Simulation summary

## an isolated pair of neutral Cl and Xe atoms, lowest electronic state found, relative to the separate atoms
scalar-relativistic LDA results
remark: not checked against measurements
interaction energy (1.2 Å apart): 81.69 eV
interaction energy (1.3 Å apart): 55.16 eV
interaction energy (1.4 Å apart): 37.14 eV
interaction energy (1.5 Å apart): 25.10 eV
interaction energy (1.6 Å apart): 17.07 eV
interaction energy (1.8 Å apart): 7.709 eV

## isolated system of one neutral helium atom and one neutral titanium atom, lowest electronic state found, relative to the separate atoms
scalar-relativistic Hartree-Fock results
remark: not checked against measurements
interaction energy (2 Å apart): 0.871 eV
interaction energy (2.2 Å apart): 0.640 eV
interaction energy (2.4 Å apart): 0.470 eV

## isolated system of one neutral magnesium atom and one neutral hafnium atom, lowest electronic state found, relative to the separate atoms
scalar-relativistic LDA results
remark: not checked against measurements; lacks spin-orbit coupling, which matters here
interaction energy (0.9 Å apart): 155.8 eV
interaction energy (1 Å apart): 104.0 eV
interaction energy (1.1 Å apart): 68.98 eV
interaction energy (1.2 Å apart): 46.07 eV
interaction energy (1.3 Å apart): 31.20 eV
interaction energy (1.4 Å apart): 21.30 eV

## isolated system of one neutral beryllium atom and one neutral tantalum atom, lowest electronic state found, relative to the separate atoms
scalar-relativistic r2SCAN results
remark: not checked against measurements
interaction energy (0.15 Å apart): 8663.3 eV
interaction energy (0.2 Å apart): 4776.3 eV
interaction energy (0.25 Å apart): 2893.5 eV
interaction energy (0.3 Å apart): 1884.6 eV
interaction energy (0.35 Å apart): 1283.9 eV
interaction energy (0.4 Å apart): 897.7 eV